crystal, symmetry, case, method, remark, result
β-silicon nitride, -, "complex formed by a substitutional boron impurity at the silicon site and a substitutional phosphorus impurity at the silicon site (B_Si–P_Si), charge 0, atom: P with 4 N at 1.63 to 1.69 Å, part of the defect", r2SCAN ΔSCF, "such values missed their lab check, which had only other elements", core-level P 2p binding-energy shift (relative to P on Si's site at charge +1) -0.78 eV; initial-state part of the P 2p shift (relative to P on Si's site at charge +1) -0.78 eV; final-state (screening) part of the P 2p shift (relative to P on Si's site at charge +1) 0.00 eV
zincblende indium phosphide, -, "native phosphorus interstitial (P_i), charge -1, atom: P with 1 P at 2.18 Å and 2 In at 2.46 to 2.50 Å, part of the defect", PBEsol ΔSCF on r2SCAN geometries, "such values missed their lab check, which had only other elements; one k-point can split like atoms by about 0.3 eV", core-level P 2p binding-energy shift (relative to the perfect crystal) -0.98 eV
zincblende gallium phosphide, -, "phosphorus vacancy (V_P), charge +1, atom: P with 4 Ga at 2.31 to 2.39 Å, 3.9 Å from the defect", r2SCAN ΔSCF, "such values missed their lab check, which had only other elements", core-level P 2p binding-energy shift (relative to the perfect crystal) 0.42 eV; initial-state part of the P 2p shift (relative to the perfect crystal) 0.45 eV; final-state (screening) part of the P 2p shift (relative to the perfect crystal) -0.03 eV
4H-silicon carbide, P63mc, "complex formed by a substitutional phosphorus impurity at the silicon site and the oxygen interstitial (P_Si–O_i), 4H polytype, charge -1, on the Si site with 4 C at 1.88 to 1.89 Å, atom: P with 1 O at 1.77 Å and 4 C at 1.88 to 1.92 Å, part of the defect", PBEsol ΔSCF on r2SCAN geometries, "such values missed their lab check, which had only other elements", core-level P 2p binding-energy shift (relative to P on Si's site at charge +1) -0.91 eV
alpha-gallium nitride, -, "complex formed by a substitutional germanium impurity at the gallium site and a substitutional phosphorus impurity at the nitrogen site (Ge_Ga–P_N), charge +1, atom: P with 1 Ge at 2.18 Å and 3 Ga at 2.22 to 2.23 Å, part of the defect", PBEsol ΔSCF on r2SCAN geometries, "such values missed their lab check, which had only other elements", core-level P 2p binding-energy shift (relative to P on Ga's site at charge +2) -4.86 eV